First-principles data

LAK on r2SCAN geometries predicts that a Zn atom (bonded to 4 O; 3.45 Å from the defect) at an O vacancy holding one H (charge -1; as H on metal; the missing O was bonded to 1 In and 3 Zn; nearest metals Zn at 1.6 Å, Zn at 1.8 Å, In at 2.0 Å, Zn at 2.2 Å and Zn at 3.1 Å) in amorphous In-Ga-Zn oxide (In:Ga:Zn = 5:1:6) (remark: such values missed their lab check; a learned potential made the glass; it may ionize in a larger cell; metals trap two of the electrons, and in HSE06 such forms are almost never as stable as charge +1; the sign means little, as η is near 1) has a quadrupole coupling C_Q of ⁶⁷Zn of -12.2 MHz. r2SCAN on r2SCAN+rVV10 geometries gives an O atom (bonded to C; one of 3 alike) of gaseous tricarbonyl(1,3-cyclohexadiene)ruthenium (Ru(chd)(CO)3) (free molecule) a Bader charge of O (ground state) of -1.15 e and a Bader charge of O (with the core hole, counting its charge) of -0.68 e.